Calculations on PdNiSb (F-43m) with r2SCAN yield a density of states within about 0.2 eV of the Fermi level of 0.609 states/eV per atom and a mean Fermi velocity of 7.107 10⁵ m/s.

Calculations on the (100) face of CoCu3Al5 intermetallic (I-4m2) (thickness t = 4.0 Å) with HSE06 (remark: doubtful: it includes the strain energy of another functional's geometry) yield a surface energy of 1.1 J/m².

With TM, we obtain for ZrCoNiSn (F-43m) a theoretical band gap of 0.0 eV.

Calculations on the lanthanum lead oxide La2PbO5 (Pbam) with LDA (remark: doubtful) yield a hole mass (harmonic mean over directions) of 1.788 m_e.

Calculations on P substituting for Se (next to 1 Hf and 2 Ta) in TiHf2TaSe8 (C2/m) (1 in 24) with r2SCAN+D3(BJ) yield a substitution energy of 1.0 eV.

With r2SCAN, we obtain for the (001) face of scandium rhodium arsenide ScRhAs (Pnma) (thickness t = 15.0 Å) a mean distance to the nearest neighbour of 2.567 Å, a distance between the film's outermost nuclei of 13.74 Å and a shortest distance between two atoms of 2.399 Å.

Calculations on the (110) face of Co5CuGa4 intermetallic (P4/mmm) (thickness t = 6.0 Å) with PBEsol yield a mean distance to the nearest neighbour of 2.404 Å, a distance between the film's outermost nuclei of 4.396 Å and a shortest distance between two atoms of 2.353 Å.

With HSE06+D3, we obtain for SbS2 (C2/m) a theoretical smallest direct gap of 1.485 eV.

With PBEsol, we obtain for Pb_Tl in potassium thallium telluride KTlTe5 (Cm) (1/4 substitution) a substitution energy of -0.1 eV.

Calculations on BaIrSbO6 (P312) with r2SCAN yield a lattice constant a of 5.304 Å and a lattice constant c of 5.762 Å.

With r2SCAN, we obtain for Si5C7 (Pmm2) a density of states within about 0.4 eV of the Fermi level of 0.108 states/eV per atom.

Calculations on neutral Va_Sr (site 2 of 2) in strontium calcium telluride Sr4CaTe5 (I4/mmm) (supercell of 30 atoms) with HSE06 (remark: doubtful: the moment doesn't fit the electron count, so bands are partly filled on this k-mesh) yield a theoretical widest gap near the Fermi level of 1.615 eV, a theoretical gap between filled and empty levels of 0.000 eV, a net spin moment of the cell of 1.25 μB and a largest spin moment on one atom of 0.633 μB.